According to DFT-HSE06, Cu2ZnSnSe2Te2 (#42) (remark: doubtful) has a calculated direct band gap of 0.428 eV.
According to TPSS, CsRbK2ZnAs2 (#160) has a calculated direct band gap of 1.016 eV.
According to DFT-HSE06, ScInGa2N4 (R-3m) (+2.4% biaxial strain in the (0001) plane, other dimensions held) has a calculated direct band gap of 2.602 eV.
At the evGW0@r2SCAN level, ZnCN2 (#166) shows a calculated direct band gap of 5.194 eV.
According to mBJ, ordered AlP0.5Sb0.5 (#31) has a calculated direct band gap of 1.064 eV.
According to DFT-HSE06, KNa2Au3SbP (#160) has a calculated direct band gap of 1.002 eV.
According to DD-RSH-CAM, YSc2InN4 (I4/mmm) (+1% uniaxial strain along [110]) has a calculated direct band gap of 1.837 eV.
At the DFT (LDA) level, KNbO3 (Amm2) (-2.4% biaxial strain in the (001) plane) shows a calculated direct band gap of 2.950 eV.
According to DFT-HSE06, ordered In0.2Al0.8P (#160) (under an applied pressure of 3 GPa) has a calculated direct band gap of 2.914 eV.
According to DFT-HSE06, CsYSe2 (#160) has a calculated direct band gap of 3.305 eV.
According to DFT-PBEsol, SnGe4Se2Te3 (#8) has a calculated direct band gap of 0.231 eV.
At the TPSSh level, ZrSiO4 (#141) ((110)-plane biaxial strain: -1%) shows a calculated direct band gap of 6.088 eV.
At the DFT-r2SCAN level, ZnTe (F-43m) (+1.5% shear strain between [001] and [110]) shows a calculated direct band gap of 1.746 eV. Measurements on unstrained ZnTe (F-43m) find a band gap of 2.26 eV (298 K).
At the PBEsol+D3(BJ) level, CdHgZnSe3 (#25) (at the lattice parameters of CdHgZnS3) shows a calculated direct band gap of 0.237 eV.
According to DFT-r2SCAN, Sr2Sn (#225) (under an applied pressure of 2 GPa) has a calculated direct band gap of 0.625 eV.
According to HISS, GaAl4P2As3 (I-4m2) (-1.5% uniaxial strain along [110]) has a calculated direct band gap of 2.553 eV.
According to HISS, Pb3Se4 (Pbam) (remark: doubtful: it relaxed to a cell whose proportions differ from the given one's by over 8%) has a calculated direct band gap of 0.333 eV.
According to EV93, Ga2Se2Te (#109) (-4.5% (110) biaxial strain, out-of-plane dimension fixed) has a calculated direct band gap of 1.970 eV.
At the DSH level, Sc3Y2GaN6 (P-6m2) shows a calculated direct band gap of 2.929 eV.
According to DD-RSH-CAM, zinc-blende ZnS (F-43m) has a calculated direct band gap of 4.044 eV. In the lab, ZnS (F-43m) shows a band gap of 3.8 eV (zincblende, direct).
According to DFT-HSE06, GaAlAsSb (#25) (under an applied pressure of 1.5 GPa) has a calculated direct band gap of 1.067 eV.
At the DFT-HSE06 level, Hg2Zn3S2Se3 (R3m) (on the lattice of Cd2Zn3S2Se3) shows a calculated direct band gap of 0.893 eV.
According to mTASK, SiSbSe3 (R-3) has a calculated direct band gap of 1.263 eV.
According to r2SCAN0, TaMnCoAl (#216) has a calculated direct band gap of 2.578 eV.